MgAu₃Zn₂ in No. 123 by r2SCAN → compression modulus 117 GPa
La₄RhIrAu₂ in No. 10 by r2SCAN → compression modulus 64 GPa
Ag₂HgGeSeS₃ in No. 8 by r2SCAN → compression modulus 53 GPa
YRuSi in No. 62 by r2SCAN → compression modulus 138 GPa
Mg₄Ag₃Au in No. 166 by r2SCAN → compression modulus 76 GPa
GaSiSe in No. 166 by r2SCAN+rVV10 → compression modulus 40 GPa
LaCoIn₅ in No. 123 by r2SCAN → compression modulus 64 GPa
KCo₂As₂ in No. 139 by r2SCAN → compression modulus 54 GPa
La₈GeAs₃Te₄ in No. 166 by r2SCAN+rVV10 → compression modulus 64 GPa
Ga₃AsTe₂Se in No. 8 by r2SCAN+rVV10 → compression modulus 42 GPa
Ca2Pd2Ag3 in C2/m by r2SCAN → compression modulus 71 GPa
TlDyS₂ in No. 166 by r2SCAN+rVV10 → compression modulus 54 GPa